Q: What does PBEsol on HSE06 geometries give for germanium-site molybdenum (Mo_{Ge}) in rutile germanium oxide (charge +1, spin 1/2, about D2h symmetry)?
A: The total net spin on germanium atoms is 0.07 electrons, the total net spin on molybdenum atoms is 0.76 electrons and the total net spin on oxygen atoms is 0.17 electrons.

Task: estimate the HSE result for Ge on Y's site next to N on O's site in cubic Y2O3 (space group Ia-3) (charge -1, spin 1/2, on the Y site with 6 O at a mean 2.28 Å, about C1 symmetry) (remark: this charge is never the stable one).
Answer: total net spin on germanium atoms 0.47 electrons, total net spin on nitrogen atoms 0.16 electrons, total net spin on oxygen atoms 0.33 electrons and total net spin on yttrium atoms 0.04 electrons

Task: estimate the DD-PBE0 on HSE06 geometries result for Ge on Zr's site next to Ta on Zr's site in monoclinic ZrO2 (space group P21/c) (charge 0, spin 1/2, about C1 symmetry) (remark: this charge is never the stable one).
Answer: total net spin on germanium atoms 0.48 electrons, total net spin on oxygen atoms 0.46 electrons, total net spin on tantalum atoms 0.01 electrons and total net spin on zirconium atoms 0.05 electrons

Q: What does r²SCAN on HSE06 geometries give for oxygen-site sulfur paired with silicon-site germanium (S_{O}–Ge_{Si}) in alpha-quartz silicon dioxide (+1 charge state, S = 1/2, symmetry close to C1)?
A: The total net spin on germanium atoms is -0.01 electrons, the total net spin on oxygen atoms is 0.23 electrons, the total net spin on sulfur atoms is 0.78 electrons and the total net spin on silicon atoms is -0.01 electrons.

Q: What does r²SCAN on HSE06 geometries give for interstitial titanium (Ti_{i}) in diamond-cubic germanium (space group Fd-3m) (experimental lattice constant, charge state +1, S = 3/2, approximately Td symmetry)?
A: The total net spin on germanium atoms is 1.23 electrons and the total net spin on titanium atoms is 1.77 electrons.

Q: What does r²SCAN on HSE06 geometries give for Se on Si's site in zinc-blende SiGe (space group F-43m) (an ordered alloy, charge +1, spin 1/2, about Td symmetry)?
A: The total net spin on germanium atoms is 0.72 electrons, the total net spin on selenium atoms is 0.03 electrons and the total net spin on silicon atoms is 0.26 electrons.

Task: estimate the HSE result for indium-site magnesium paired with indium-site germanium (Mg_{In}–Ge_{In}) in bixbyite indium sesquioxide (space group Ia-3) (q = +1, S = 1/2, 6-fold and 6-fold coordinated In sites with mean O–In distances of 2.18 and 2.19 Å, approximate C1 symmetry) (remark: a lower, rearranged state exists).
Answer: total net spin on germanium atoms 0.00 electrons, total net spin on indium atoms -0.02 electrons, total net spin on magnesium atoms -0.01 electrons and total net spin on oxygen atoms 1.03 electrons